cubic zinc monosulfide, -1.6% uniaxial deformation along [001] by DFT (PBEsol) => mean electron mass 0.17 m_e; vs measured: unstrained ZnS (zincblende, F-43m): electron mass = 0.34 m_e (average mass at zone centre)
GaAlBN3 in P3m1 by GLLB-SC => mean electron mass 0.35 m_e
TaBiC₂ in R3m by DFT (PBEsol) => mean electron mass 0.58 m_e
indium gallium zinc oxide in R3m, -1% uniaxial deformation along [0001] by DFT (PBEsol) => mean electron mass 0.19 m_e; vs measured: unstrained InGaZnO4 (amorphous): electron mass = 0.34 m_e
KCdCO3F in P-6m2 by DFT (LDA) => mean electron mass 0.41 m_e
FeAsS in P21/c by DFT (PBEsol) => mean electron mass 2.72 m_e
Ti₂ZrPb₃O₉ in Cmmm by DFT (PBEsol) => mean electron mass 0.68 m_e
zinc metavanadate in C2, +0.5% uniaxial deformation along [001] by DFT (PBE) => mean electron mass 3.33 m_e
Ga₃PAs₂ in Cmc2₁, lattice fixed to that of Al₃PAs₂ by DFT (PBEsol) => mean electron mass 0.14 m_e
Al2AsSb in R3m by LAK => mean electron mass 0.14 m_e
rubidium hexafluoroantimonate in R3̄, (101̄0) biaxial strain, ε∥ = +2.4%, ε⊥ = 0 by AM05 => mean electron mass 1.06 m_e
HgCdMgSe₃ in P3m1, under biaxial strain of +0.8% in the (112̄0) plane by PBEsol+D3(BJ) => mean electron mass 0.05 m_e
Mo₂W₂S₇Se in Pm, under biaxial strain of -0.5% in the (001) plane by DFT (LDA) (remark: doubtful: the k-points may have missed a band edge, or a crossing of bands) => mean electron mass 0.55 m_e
In2ScAlN4 in Cm, +1% uniaxial strain along [100] by r²SCAN+rVV10 => mean electron mass 0.21 m_e
InScN₂ in C2/m by DFT (PBE) (remark: doubtful) => mean electron mass 0.18 m_e
lithium hexafluorostannate in P3̄1m, +0.5% uniaxial deformation along [112̄0] by DFT (PBE) => mean electron mass 0.80 m_e